Computed values

## stannite Ag₂CdSnSe₄, (103) face, Se termination above Sn and, on the other side, Ag termination above Se
r2SCAN+rVV10 results
mean surface energy: 0.47 J/m²
mean tensile surface stress averaged over directions: 0.4 N/m

## hexagonal Laves phase HfFe₂, (0001) face, half a layer of Hf termination above Fe and, on the other side, half a layer of Hf termination above 3 Fe
r2SCAN results
mean surface energy: 2.75 J/m²
mean tensile surface stress averaged over directions: 2.1 N/m

## Pt₂Ge₃ (space group Pnma, no. 62), (100) face, Pt termination above Ge, Ge and Pt and, on the other side, Ge termination above Ge and Pt
r2SCAN results
mean surface energy: 1.38 J/m²
mean tensile surface stress averaged over directions: 0.4 N/m

## Ba₅V₅O₁₄ (space group P3̄m1, no. 164), (101̄0) face, O (out of Ba₂VO₂) termination above Ba₂VO₂ and O and, on the other side, Ba₂VO (out of Ba₂VO₂) termination above O
r2SCAN results
mean surface energy: 0.94 J/m²
mean tensile surface stress averaged over directions: 0.7 N/m

## V₃Au₂ (space group I4/mmm, no. 139), (101) face, V termination above V and, on the other side, Au termination above V
r2SCAN results
mean surface energy: 1.80 J/m²
mean tensile surface stress averaged over directions: 1.6 N/m

## cubic Laves phase TaCr₂, (111) face, 3 Cr termination above Ta and, on the other side, Ta termination above Cr
r2SCAN results
mean surface energy: 3.71 J/m²
mean tensile surface stress averaged over directions: 3.2 N/m

## C14 HfAl₂, (0001) face, Hf termination above Al and, on the other side, 3 Al termination above Hf
r2SCAN results
mean surface energy: 1.70 J/m²
mean tensile surface stress averaged over directions: 1.7 N/m

## Ca₂Au₃GaAl₄ (space group P4̄m2, no. 115), (001) face, Au termination above 2 Al and, on the other side, Ca termination above Al
r2SCAN results
mean surface energy: 1.26 J/m²
mean tensile surface stress averaged over directions: 0.6 N/m